monoclinic gallium oxide, pair made of Be at the Ga position and Zr at the Ga position, charge 0, at a 4-fold site of Ga and a 6-fold site of Ga, C1 symmetry, atom: the defect's Be, with 4 O as neighbours
functional: DFT (r2SCAN)
ωE (stiffest axis, all other atoms clamped): 688 cm-1
second-highest vibrational wavenumber from the single-atom partial Hessian (all other atoms frozen): 572 cm-1
Einstein-oscillator wavenumber ν̃_E for one atom vibrating along its axis of smallest force constant in an otherwise rigid lattice: 505 cm-1

hydroxylated rutile SnO2(110), with 4.7 terminal OH and 4.7 bridging OH per nm², etch step *Sn + *OH + HCl(g) + H2O(g) → *Sn-Cl + H2O(g) + H2O(g) (HCl turning OH into H2O, with H2O as the proton's relay), 1.29 nm² slab model
functional: HSE06-D3(BJ)//r2SCAN+rVV10
remark: sensitive to the slab's thickness
computed E_gap (thin slab, incl. surface states, before reaction): 3.36 eV
highest occupied level of the slab relative to the vacuum level before reaction: -8.41 eV
pre-reaction lowest unoccupied energy level of the slab with respect to vacuum: -5.05 eV
computed thin-slab band gap including surface states after the reaction step and removal of any gaseous product: 3.21 eV
top of the slab's occupied states relative to vacuum at the end of the step, with any evolved gas removed: -8.47 eV
lowest unoccupied eigenvalue of the reacted slab, referenced to the vacuum level, with no gas-phase products present: -5.26 eV

the transition state of the gas-phase protolysis Al(CH3)2Cl + PH3 → Al(CH3)(PH2)Cl + CH4, singlet path
functional: ωB97X-D3(BJ)
imaginary frequency ν‡ (absolute value): 1316 cm-1
additional inter-reactant Al–H bond distance: 1.71 angstrom
Al-H MBO (additional reactant–reactant bond): 0.25
Hirshfeld group charge Q of the atoms originating from the first reactant: -0.03 e

gaseous PdBr, name: palladium monobromide
functional: G0W0@ωB97X-D3(BJ)//ωB97X-D3(BJ)
remark: not checked against measurements
binding energy of the occupied level numbered 7 from the HOMO, degenerate sets counted once: 11.8 eV
binding energy of the occupied level numbered 8 from the HOMO, degenerate sets counted once: 12.8 eV
binding energy of the occupied level numbered 9 from the HOMO, degenerate sets counted once: 22.6 eV

cyclo-CCHCHCHCHCH_ads at the Si/Ti-terminated Ti5Si3(0001) surface
functional: optB88-vdW//rev-vdW-DF2
remark: the same calculation in rev-vdW-DF2 missed its lab check; the program warned about an electronic state
formation energy relative to CH4(g) and H2(g): 5.05 eV

slab of Ge(111) whose top-layer atoms are each capped with one H, etch step (*Ge)GeF3 + HCl(g) → *GeH + GeClF3(g) (HCl breaking the last Ge-Ge back bond; once the site has reacted with 2 HF), 1.25 nm² slab model
functional: r2SCAN+rVV10
remark: its k-points omit Γ, so the gap may be too wide; may include the relief of strain in an etched pit
top of the slab's occupied states relative to vacuum at the end of the step, with any evolved gas removed: -4.71 eV
lowest unoccupied eigenvalue of the reacted slab, referenced to the vacuum level, with no gas-phase products present: -3.15 eV

a-SiO2 surface at a coverage of 4.1 OH/nm², band of the O-H stretch of OH bonded to Si (one mode per cell) at the reacting site after the step (O)2Hf(NEtMe)2* + H2O → (O)2Hf(NEtMe)(OH)* + HNEtMe (earlier: Hf(NEtMe)4 binds at O-H and loses NEtMe as HNEtMe, then the grafted group loses NEtMe as HNEtMe to another O-H), A_cell = 1.5 nm²
functional: rev-vdW-DF2
remark: one small patch, and a learned potential made the glass; the product may have lower forms
average bond length for the stretching mode: 0.973 angstrom

GaN (gallium nitride), Na at the Ga position, trigonal C_3v center, charge q = +1
functional: PBEsol at r2SCAN's lattice
remark: the ground state's spin is unsure
average distance between the defect Na atom and 4 neighboring N atoms: 2.224 angstrom

amorphous InGaZnO4 of low density (5.24 g/cm³), In atom (neighbours O at 2.03, 2.03, 2.13, 2.27 and 2.35 Å; nearest metal Zn at 3.08 Å; 3.29 Å from the defect) at an O vacancy holding one H (charge 0; as H on metal; the missing O was bonded to 2 In and 1 Ga; nearest metals Ga at 2.0 Å, In at 2.3 Å, In at 2.9 Å, Ga at 3.0 Å and In at 3.5 Å)
functional: HSE06 on r2SCAN geometries
remark: not checked against measurements; a learned potential made the glass; it may ionize in a larger cell; this method's Ga and In couplings were 30 to 70% too small in two measured radicals; the isotropic part lacks core polarization; this form is never the stable one in HSE06
¹¹⁵In isotropic hyperfine coupling constant: 330 MHz
weakest principal hyperfine coupling to the indium-115 nucleus: 323 MHz
¹¹⁵In A-tensor principal value (middle by absolute value): 324 MHz
¹¹⁵In hyperfine coupling tensor principal component (largest in magnitude): 342 MHz

orthorhombic TiSi2 (titanium disilicide) (Cmcm), free-standing 2.25 nm thick (010) film, 16 atomic planes, Si termination top and bottom, bulk-truncated d12(Si–Ti) = 1.99 Å, 300 K, I ∥ [001]
functional: RPBE on rescaled r2SCAN geometries
remark: not checked against measurements
ballistic conductance per unit width G/W: 13.5 G₀/nm
ballistic conductance per unit cross-sectional area: 0.458 ×10¹⁵ S/m²
ballistic conductance per unit area relative to bulk: 1.25
CRTA conductivity divided by the bulk value at identical τ: 1.16

4H-silicon carbide (P63mc), pair made of Ti at the Si position and H at an interstitial site, quasi-cubic Si site, spin moment 0 μB in charge state +1 and 1 μB in charge state 0
functional: DD-r2SCAN
remark: one charge is never the lowest (negative U); other motions may carry the capture; one vibration describes it poorly; such barriers missed their lab check, and real ones can be far lower
activation barrier for capture of a hole at charge 0, Marcus model: 0.97 eV

AlN (aluminum nitride), C at the N position, charge +4, Cs symmetry, local vibrational mode: the only one, mainly a stretch of N-C
functional: DFT (r2SCAN)
¹²C→¹³C isotope shift of the harmonic frequency for the defect's C atom: -30.9 cm-1
Δω_harm (¹⁴N → ¹⁵N at an N site 1.29 Å from the defect C): -20.8 cm-1

amorphous In-Ga-Zn-O (In:Ga:Zn = 2:3:1), O atom (neighbours Zn at 1.93 Å (which has 4 O), In at 2.10 Å (5 O), In at 2.16 Å (5 O); 2.26 Å from the defect) at an O vacancy holding one H (charge +1; as H on metal; the missing O was bonded to 2 In and 1 Ga; nearest metals Ga at 1.9 Å, In at 1.9 Å, In at 2.5 Å, Ga at 2.9 Å and Zn at 3.0 Å)
functional: DFT (r2SCAN)
remark: not checked against measurements; a learned potential made the glass; without the cell's charged background, about 0.2 eV higher per unit of positive charge; with the core hole its sign may differ
initial-state O 1s core-level binding energy shift relative to the O average in the defect-free film: 0.57 eV
initial-state O 1s core-level binding energy shift relative to the same atom in the defect-free structure: 0.94 eV

the aqueous cleavage of the Si-O bond of SiF3-OAl(OH)3⁻ (a cluster model of a silicate of Al) by HF, 3 further explicit waters, etchant at 1 mol/L, associative path
functional: ωB97M-V/SMD//B3LYP-D4
remark: this method missed its lab check; includes the metal's uptake of water; the metal may hold too few waters; forms with a further bridge, which can be much lower, were left out
electronic energy of the third intermediate (an adduct) with respect to the isolated reactants: -89.5 kJ mol⁻¹
electronic energy ΔE of transition state 4 (H transfer) with respect to the free reactants: -81.8 kJ mol⁻¹
electronic energy of INT4 (adduct) relative to the separated reactants: -84.5 kJ mol⁻¹
ΔEel(TS5, Si–O cleavage) vs. separated reactants: -55.3 kJ mol⁻¹
electronic energy of the post-reaction complex with respect to the separated reactants: -70.9 kJ mol⁻¹

Mg3CdTe4 (P-43m), Pt on Cd's site, an ordered alloy
functional: r2SCAN+rVV10 with HSE06 band edges
remark: such peaks were too low in GaN
emission peak energy for radiative hole capture in charge state -1: 1.39 eV

CHOH on CO-precovered Mo(321) (9.0 CO/nm²), lateral cell area: 1.11 nm²
functional: r2SCAN+rVV10//rev-vdW-DF2
remark: the same calculation in rev-vdW-DF2 missed its lab check on clean surfaces; the layer rearranges into a higher form than its reference, and a lower one may exist; the layer has a lower arrangement that the search missed; the search may have missed a lower arrangement of the layer
ΔEf (vs. CH4(g), H2O(g), H2(g)): 1.40 eV
ΔE_ads relative to the clean surface (positive = weaker adsorption): 0.38 eV

HfH(NH)F* → HfHF* + NH* on Hf/N-terminated HfN(100)
functional: harmonic transition-state theory on rev-vdW-DF2
remark: this method missed its lab check on barriers
log10(kf/s⁻¹) at 200 °C: -12.5
log10(kf/s⁻¹) at 300 °C: -8.1
log10(kf/s⁻¹) at 400 °C: -5.0
log10(k_rev/s⁻¹) at 300 °C, per site at unit coverages: 8.2

aqueous Si(OH)3-NHBH2 + HF + H3O⁺ reaction (Si–N cleavage, SiBN cluster model), reactants plus 3 explicit H2O, preformed etchant complex conc. 1 M, associative mechanism
functional: LC-ωPBE-D3(BJ)/SMD//B3LYP-D4
remark: this method missed its lab check
G_rel of the reactant complex (RC) at 25 °C, with the infinitely separated reactants set to zero: 20.9 kJ mol⁻¹

single Ta adatom on the Fe(100) surface
functional: transition-state theory on r2SCAN+rVV10 with RPBE's prefactor
remark: this method missed its lab check on barriers; the prefactor is assumed, and may be tenfold off
rate constant kex(25 °C) per path for exchange with a surface atom: 0.087 s⁻¹
rate constant kex(100 °C) per path for exchange with a surface atom: 40 s⁻¹
rate constant kex(250 °C) per path for exchange with a surface atom: 42000 s⁻¹
rate constant kex(400 °C) per path for exchange with a surface atom: 2e+06 s⁻¹

InP (indium phosphide), interstitial P, Cs-symmetric defect, net charge +1
functional: DFT (r2SCAN)
average distance between the defect P atom and 2 neighboring P atoms (64-site supercell, single k-point): 2.225 angstrom
total spin magnetic moment: 0 μ_B

sphalerite (zinc sulfide), C at the Zn position
functional: hybrid DFT (HSE06)
remark: a charge may not be stable; the host's gap may be too narrow
ε(+/0) − Ev: 2.10 eV
Ec − ε(+/0): 1.28 eV
ε(0/−) − Ev: 2.27 eV
Ec − ε(0/−): 1.11 eV
ε(−/2−) − Ev: 3.25 eV
Ec − ε(−/2−): 0.13 eV

gas-phase reaction Pd(C5Me5)2 → Pd(C5Me5) + C5Me5
functional: a collision-limit estimate on PBE0-D3(BJ)
remark: not checked against measurements; a ground state's spin is unsure
upper-limit estimate of log10(k∞ / s⁻¹) at T = 200 °C: -6.5
upper-limit estimate of log10(k∞ / s⁻¹) at T = 300 °C: -1.7
upper-limit estimate of log10(k∞ / s⁻¹) at T = 400 °C: 1.7

amorphous Hf2Si2O5N2 network, one triplet O2 molecule, lowest-energy solute site in one amorphous cell, centred 2.46 Å from the nearest atom of the solute-free host, minimum solute–host separation r(O–O) = 2.52 Å
functional: rev-vdW-DF2 on r2SCAN+rVV10 geometries
remark: not checked against measurements; a learned potential made the glass; the search can miss sites where the gas takes an electron or reacts
incorporation energy E_inc (free-gas reference, negative means bound): 0.69 eV

SnSSe stacked AbC AcB on a ZrS2 layer, its Se side down and S side up (Se-Sn-S), stacking written from the bottom layer up, anion sites capitalized, lattice mismatch fully accommodated by strain
functional: rev-vdW-DF2
remark: not checked against measurements
VB edge position relative to E_vac on the upper side: -6.355 eV
E_CBM w.r.t. the vacuum above the top surface: -5.676 eV